Calculated properties

clean W(110), ordered monolayer of the thiol C12H26S (R-SH → RS* + ½ H2, R = dodecyl) by optB88-vdW on rev-vdW-DF2 geometries (remark: not checked against measurements; a small difference, which magnifies errors) → reaction energy per additional molecule as coverage goes from 3.54 to 4.04 nm⁻² (negative if favourable) -3.6 eV, reaction energy per additional molecule as coverage goes from 4.04 to 4.72 nm⁻² (negative if favourable) -3.7 eV
clean Ru(0001), ordered monolayer of the thiol C8H18S (R-SH → RS* + ½ H2, R = octyl) by rev-vdW-DF2 (remark: not checked against measurements; a small difference, which magnifies errors) → reaction energy per additional molecule as coverage goes from 3.97 to 4.54 nm⁻² (negative if favourable) -2.7 eV, reaction energy per additional molecule as coverage goes from 4.54 to 5.29 nm⁻² (negative if favourable) -2.3 eV